Simulation summary

Compound  Space group  Method  Remark  Energy of mixing from TiVO4 and HfVO4 in the Cmmm structure [meV/atom]
HfTiV2O8  #71  WC  doubtful: it includes the strain energy of another functional's geometry  5.874